DFT results

Task: estimate the rev-vdW-DF2 result for SbTe2 (P-3m1).
Answer: formation energy from the elements -0.04 eV/atom

Q: What does r²SCAN give for Y2PtIn8 (P4/mmm)?
A: The formation energy from the elements is -0.54 eV/atom.

Task: estimate the r²SCAN result for ZnIn8Pb2 (P4/mmm, No. 123).
Answer: formation energy from the elements 0.03 eV/atom

Task: estimate the r²SCAN+rVV10 result for Sr4PtAs2 (I-42d, No. 122).
Answer: formation energy from the elements -1.19 eV/atom